Computed values

GeSiN2O (P21), -0.75% biaxial strain in the (010) plane by DFT (PBEsol) -> longest center-to-vertex distance in the Si coordination polyhedron 1.735 angstrom, strain along the (010) plane normal 0.160 %
Mg3HgSeTe3 (R3m) by revTPSS -> hole effective mass mh* harmonically averaged over directions 0.243 m_0
Mo3ReS8 (Pmm2), -1% biaxial strain in the (010) plane by GFN1-xTB (tight binding) (remark: doubtful: it relaxed to a cell whose proportions differ from the given one's by over 8%) -> calculated band gap 0.00 eV
fluorite-type CoSi2 (Fm-3m) by DFT (PBEsol) (remark: without LO-TO splitting) -> highest optical phonon frequency at Γ 344 cm^-1